Simulation summary

r2SCAN on r2SCAN+rVV10 geometries gives a free-standing (100) film of 8 cation layers cut from tetragonal (P42/nmc) Hf0.5Zr0.5O2 (indexed on a 3.6 × 3.6 × 5.2 Å cell, Hf and Zr in alternate planes, with 1 HCl taken up on each face per 37 Å² cell) (remark: not checked against measurements; the bare film is only metastable) an adsorption energy per HCl relative to the bare film (negative if favorable) of -2.620 eV. r2SCAN+rVV10 gives a freestanding (101)-oriented HfO2 thin film 8 cation layers thick, cut from the ferroelectric orthorhombic Pca2_1 phase (polarization along c, HF adsorbed on both sides, 3 per side per 36 Å² surface cell) (remark: not checked against measurements; includes the effect of the field from its faces' net charge; the bare film is only metastable; it may have no barrier to the lower form; only metastable) an adsorption energy per HF relative to the bare film (negative if favorable) of -2.210 eV.